Simulation summary

formula	symmetry	functional	formation energy from the elements [eV per atom]
CaLa3Ru	Pm-3m	r2SCAN	-0.18
CoZrSc	Cm	r2SCAN	-0.16
PdCuCsF5	Imma	r2SCAN	-2.01
NpTl3Br6	P21/c	r2SCAN+U	-1.38
Ca3B6O13H2	P-1	r2SCAN	-2.70
NbTe3	P21/m	r2SCAN+rVV10	-0.43
TaInBi2O7	Imma	r2SCAN	-1.99
ordered Hf0.5Zr0.5CuGa	P-6m2	r2SCAN	-0.49
Co6MoV	P4/mmm	r2SCAN	0.08
Tl5LiBr6	C2/m	r2SCAN+rVV10	-1.04
RbNa2UBr6	R3	r2SCAN+U	-1.84
PtCo4	Imma	r2SCAN	-0.04